DFT results

Formula & Symmetry & Theory & Remark & Result & lab value \\
\hline
Li$_{2}$Cu$_{3}$Be & P4/mmm & DFT (r2SCAN) & - & mass density 5.10 g/cm^3; energy relative to competing phases 54 meV/atom; cohesive energy per atom 3.12 eV atom⁻¹; total DOS at the Fermi energy 0.30 per eV per atom & - \\
CsSiPTe & P2$_{1}$/c & r2SCAN+rVV10 & - & magnetic moment 0.00 μB/atom & - \\
AcPdSn & Imm2 & PBEsol, at 300 K with vibrations & - & V(300 K) from PBEsol including phonons 26.00 Å³/atom & - \\
PbTiO3 & R3m & r2SCAN+rVV10 & - & mass density 8.14 g/cm^3; energy relative to competing phases 6 meV/atom; cohesive energy per atom 5.91 eV atom⁻¹ & PbTiO3 (macedonite, tetragonal perovskite, P4mm): density 7.82 g/cm³ \\
LiC & Cmcm & isotropic Eliashberg theory in PBEsol & - & T$_{c}$ (isotropic Migdal–Eliashberg) 8.3 K & - \\
Ag2PbBr4 & Cmmm & DFT (r2SCAN) & without LO-TO splitting & highest-frequency Γ mode without LO–TO splitting 132 cm^-1 & - \\
KCo2O4H & P-3m1 & hybrid DFT (HSE06) & - & calculated electronic band gap 4.04 eV & - \\
Sr$_{3}$BP$_{3}$ & P6$_{3}$/m & DFT (r2SCAN) & - & formation energy -0.96 eV atom⁻¹ & - \\
LaSbS & Imm2 & DFT (r2SCAN) & - & atomic volume 26.7 Å³/atom & - \\
Th$_{2}$GeAs & R-3m & DFT (r2SCAN) & - & formation energy -1.28 eV atom⁻¹ & - \\
La$_{2}$Pt$_{2}$I & P6$_{3}$/mmc & r2SCAN+rVV10 & the magnetic order is undecided & magnetic moment 0.13 μB/atom & - \\
SrPt3B2 & P6/mmm & DFT (r2SCAN) & - & energy width ΔE of the transparent range above the lowest plasmon resonance 0.00 eV; hyperbolic window width ΔE 0.00 eV; C* (CIE L*C*h) 2; CIELAB lightness 81; CIE a* 0.00; CIELAB b* 2 & - \\
LiTlO$_{2}$ & I4$_{1}$/amd & DFT (r2SCAN) & - & atomic volume 12.0 Å³/atom & - \\
Th$_{3}$PbSb$_{2}$ & P-3m1 & DFT (PBEsol) & - & magnetic moment 0.00 μB/atom & - \\
Ni$_{4}$Ga$_{3}$Si & R3 & DFT (r2SCAN) & - & formation energy -0.43 eV atom⁻¹ & - \\
CaCuHg$_{2}$In$_{2}$ & Pmma & DFT (r2SCAN) & - & formation energy -0.23 eV atom⁻¹ & - \\
Sr3BeO4 & R-3c & DFT (r2SCAN) & - & r2SCAN electronic dielectric constant 3.38 & - \\
ScNbO$_{4}$ & I4$_{1}$md & DFT (PBEsol) & - & magnetic moment 0.00 μB/atom & - \\
CaInAlS$_{4}$ & I-4 & DFT (r2SCAN) & - & magnetic moment 0.00 μB/atom & - \\
Li$_{2}$CaGeO$_{4}$ & I-42m & r2SCAN+rVV10 & - & lithium quadrupole asymmetry parameter 0.00; quadrupole coupling constant C$_{Q}$ of ⁷Li 0.295 MHz & - \\
In$_{2}$O$_{2}$(CO$_{3}$) & Pnma & DFT (r2SCAN) & - & m$_{e}$* 0.37 m_0 & - \\
La$_{2}$Lu$_{3}$Pd$_{2}$Ag$_{2}$ & I4mm & DFT (r2SCAN) & - & atomic volume 24.0 Å³/atom & - \\
Au$_{3}$PbSi & Amm2 & DFT (PBEsol) & - & magnetic moment 0.00 μB/atom & - \\
CaPt$_{2}$O$_{6}$ & P-31m & DFT (r2SCAN) & - & site magnetic moment (max.) 0.31 Bohr magnetons; net magnetization 0.20 T; magnitude of the spin polarisation P at the Fermi energy 99 %; energy by which FM order is favored over the best competing order 11.1 meV per magnetic atom & - \\
InOBr & P4/nmm & vdW-DF3-opt2 & - & atomic volume 19.5 Å³/atom & - \\
Cs$_{2}$ZnSiTe$_{4}$ & Imm2 & r2SCAN+rVV10 & - & atomic volume 39.6 Å³/atom & - \\
Nb2Co2GaSb & P-4m2 & DFT (r2SCAN) & - & B$_{0}$ 177 GPa & - \\
ScInBr$_{6}$ & R3 & G0W0 from r2SCAN, before the exciton & - & calculated E$_{g}$ (G0W0, no excitonic correction) 4.87 eV & - \\
Li$_{2}$ZrF$_{6}$ & C2/c & hybrid DFT (HSE06) & - & calculated smallest direct gap 8.58 eV & - \\
SmThB$_{4}$C$_{4}$ & P4/m & PBEsol, fully quasi-harmonic & - & PBEsol orientation-averaged coefficient of linear thermal expansion α at room temperature in the full quasiharmonic approximation 5.2 10⁻⁶/K & - \\
BaHgTeSe & Cmc21 & hybrid DFT (HSE06) & - & calculated electronic band gap 1.40 eV & - \\
NaCuIn$_{2}$S$_{4}$ & I-42m & DFT (r2SCAN) & - & formation energy -0.82 eV atom⁻¹ & - \\